crystal & symmetry & theory & lowest zone-center optical phonon frequency (negative if imaginary) [cm^-1] \\
\hline
CaIrZn & Imma & PET-OMAD-S (machine-learned potential) & 73.50 \\